Calculated properties

Hf2ZrNi in P4/mmm, Pd substituting for Ni, 1 in 8 by DFT-PBEsol → DOS near E_F (about ±0.4 eV) 0.894 states/eV per atom
Mg5RhCu in C2/m by DFT (LDA) → DOS near E_F (about ±0.4 eV) 0.401 states/eV per atom
AgPdZr in P6₃/mmc, #194, (11-20) facet, slab thickness = 7.1 Å by DFT (LDA) → theoretical energy band gap 0.00 eV
ordered NbSe₁.₅Te₀.₅ in P-6m2, #187 by MGGAC → DOS near E_F (about ±0.4 eV) 0.756 states/eV per atom
CaCu₂La₂O₆ in I4/mmm, #139 by DFT-HSE06 (remark: doubtful: it includes the strain energy of another functional's geometry) → formation energy from the elements -2.30 eV atom⁻¹
Mg4Hf4Sb3As in Amm2 by DFT-r2SCAN → transverse acoustic velocity v_T in polycrystalline form 2.344 km s⁻¹, Debye temperature derived from elastic moduli 275.9 K
LaMg₈Sb₆ in R-3, #148 by DFT-r2SCAN → length of lattice vector a 8.084 Å, c 21.91 Å, ρ 4.274 g/cc, mean nearest-neighbour (NN) spacing 2.890 Å, minimum nearest-neighbour distance 2.815 Å
Al₄CN₂O in I-42m, #121, P_C defect, 1 in every 5 substituted by DFT-HSE06 (remark: doubtful) → theoretical maximum bandgap in the neighbourhood of the Fermi energy 2.452 eV, net spin magnetic moment per cell 0.250 μB, maximum atom-resolved spin moment 0.004 μB
AlIn₂ in Fddd, #70, neutral Al_In defect (13-fold site), calculated in a cell of 36 atoms by DFT-r2SCAN → DOS near E_F (about ±0.4 eV) 0.426 states/eV per atom
AlCoMn₂ in F-43m, #216, Ge_Co defect, 1 in every 8 substituted by MS0 (remark: doubtful: the moment doesn't fit the electron count, so bands are partly filled on this k-mesh) → net spin magnetic moment per cell 68.47 μB, maximum atom-resolved spin moment 3.759 μB
Ag₃Al₃Cu₂ in P3m1, #156, neutral Cu_Al defect (next to 3 Ag and 9 Al), calculated in a cell of 32 atoms by DFT-r2SCAN → mean outward relaxation of the nearest neighbours around the defect -0.021 Å, greatest distance moved by any host atom 0.050 Å
AlTaTiW in F-43m, #216, Zr_Ti defect, 1 in every 8 substituted by r²SCAN+SOC → ΔE_sub 0.48 eV